Simulation summary

With LAK on r2SCAN geometries, we obtain for an In atom (bonded to 6 O; 2.85 Å from the defect) at an O vacancy with one H 3.0 Å away (charge +1; as H on metal; the missing O was bonded to 2 In and 2 Ga; the metals nearest to the vacant site are In at 2.2 Å, Ga at 2.4 Å, Ga at 2.4 Å, In at 2.8 Å and Ga at 3.4 Å) in amorphous indium gallium oxide with an atomic In:Ga ratio of 1:1 (remark: such values missed their lab check, which had only other elements; a learned potential made the glass) a nuclear quadrupole interaction constant C_Q(¹¹⁵In) of -299 MHz.